Calculations on neutral antisite Al on the Co sublattice (Al_Co) (site 2 of 3) in AlCoNb [Amm2] (36-atom supercell, referenced to the pure elements) with DFT (PBEsol) yield an E_f of 0.43 eV.
With r2SCAN+rVV10, we obtain for a two-dimensional crystal of PdGeS3 [Cmc21] (number of layers: 3) an average nearest-neighbour interatomic distance of 2.257 angstrom.
With hybrid DFT (HSE06), we obtain for a (11-20) slab of VInCsCl6 [P312] (d_slab = 13.0 Å) (remark: not the ground state) a net spin moment of 0.33 μB per atom.
With optB86b-vdW, we obtain for a neutral Sb-site vacancy (V_Sb) (8-fold site) in Mg4KSb3 [P4/mmm] (32-atom supercell, referenced to the pure elements) (remark: doubtful: it includes the strain energy of another functional's geometry) an E_f of 2.88 eV.
Calculations on a thin (001)-oriented layer of SnTiZr (with a thickness of about 8 Å, orientation given in the ordered crystal's own axes) with DFT (LDA) yield a net spin moment of 0.00 μB per atom.
Calculations on a (110) slab of CoIrSc2 [Fm-3m] (d_slab = 11.1 Å) with hybrid DFT (HSE06) yield a computed energy gap of 0.00 eV.
With DFT (r2SCAN), we obtain for CaAuAl [P-62m] a density of states N(E) averaged over approximately E_F ± 0.2 eV of 0.516 states/eV per atom.
With hybrid DFT (HSE06), we obtain for a neutral Mg-site vacancy (V_Mg) in Au2Mg4Ca [P42/mnm] (28 atoms per supercell) a density of states N(E) averaged over approximately E_F ± 0.4 eV of 0.349 states/eV per atom.
Calculations on BiAuAs [P213] with DFT (r2SCAN) yield a V/N of 24.1 Å³ per atom.
Calculations on In5ScCN5 [P1] (well-separated dopants) with r2SCAN+rVV10 (remark: doubtful: the moment doesn't fit the electron count, so bands are partly filled on this k-mesh) yield a total spin magnetic moment of the cell of 1.89 μ_B and a maximum atom-resolved spin moment of 0.601 μ_B.
With DFT (r2SCAN), we obtain for a (101) slab of AlNaPo2 [I4/mcm] (d_slab = 10.7 Å) a computed energy gap of 1.81 eV.
With DFT (PBEsol), we obtain for a (100) slab of Al3PtTi2 [Cmmm] (d_slab = 9.5 Å) a density of states N(E) averaged over approximately E_F ± 0.2 eV of 0.726 states/eV per atom.
Calculations on the (11-20) surface of eta-Ti3N2 [R-3m] (4.5 Å film) with hybrid DFT (HSE06) (remark: doubtful: it includes the strain energy of another functional's geometry) yield a surface formation energy of 2.77 J/m^2.
With DFT (r2SCAN), we obtain for a (010) slab of SnCdO3 [P21/m] (d_slab = 9.8 Å) an EA of 4.95 eV.
Calculations on the (010) surface of InAl2P3 [Cc] (17.8 Å film) with WC yield a computed energy gap of 1.20 eV.
With PET-MAD-S 1.6+D3(BJ) (machine-learned potential), we obtain for a neutral native Se interstitial (Se_i) in CuAsSe2 [Pnma] (32-atom supercell, referenced to the pure elements) an E_f of 1.39 eV.
With SCAN+rVV10, we obtain for BeSnPBi [Cc] a density of states N(E) averaged over approximately E_F ± 0.4 eV of 0.061 states/eV per atom.
With DFT (LDA), we obtain for a (110) slab of InFe2Nb [Fm-3m] (d_slab = 4.3 Å) (remark: doubtful) a work function φ of 4.31 eV.
With DFT (PBEsol), we obtain for a (100) film of Sc2PdSi2 (about 13 Å thick (on the ordered crystal's own axes), with Mg for the outermost Sc) a density of states N(E) averaged over approximately E_F ± 0.2 eV of 0.547 states/eV per atom.
Calculations on the (111) surface of PdIn2 [Fm-3m] (11.0 Å film) with DFT (PBEsol) (remark: doubtful) yield a density of states N(E) averaged over approximately E_F ± 0.2 eV of 0.595 states/eV per atom.
Calculations on InBiAg2S4 [Pmn21] with DFT (r2SCAN) yield an E_form of -0.40 eV per atom.
Calculations on a neutral Mg-on-Y antisite in Mg4YPt2 [P42/mnm] (28-atom cell) with rev-vdW-DF2 yield a density of states N(E) averaged over approximately E_F ± 0.4 eV of 0.442 states/eV per atom.
With DFT (LDA), we obtain for cubic TiH2 a density of states N(E) averaged over approximately E_F ± 0.4 eV of 0.455 states/eV per atom.
Calculations on a substitutional Cl impurity at the Se site (Cl_Se) (next to 3 Cr and 1 Cu) in Cr4InCuSe8 [I-4m2] (on 1 of 16 sublattice sites) with hybrid DFT (HSE06) yield a total spin magnetic moment of the cell of 24.88 μ_B and a maximum atom-resolved spin moment of 3.328 μ_B.